Q: What does HSE06 give for a substitutional Hg impurity (Hg_C) in carbon (C) in No. 227 (charge +1, spin 3/2, about Td symmetry, nucleus: Hg with 4 C at 1.94 Å, part of the defect, 1.94 Å from the atom with the most spin) (remark: the isotropic part lacks core polarization)?
A: The ¹⁹⁹Hg isotropic hyperfine parameter a is -1251 MHz and the anisotropic ¹⁹⁹Hg hyperfine constant b (A∥ = a + 2b) is 0.00 MHz.

Q: What does PBEsol on HSE06 geometries give for a Hg dopant on an Al site (Hg_Al) in α-alumina in No. 167 (charge 0, spin 1/2, about C1 symmetry, nucleus: Hg with 6 O at 2.05 to 2.31 Å, part of the defect, 2.2 Å from the atom with the most spin) (remark: the isotropic part lacks core polarization)?
A: The ¹⁹⁹Hg isotropic hyperfine parameter a is -569 MHz and the anisotropic ¹⁹⁹Hg hyperfine constant b (A∥ = a + 2b) is 136 MHz.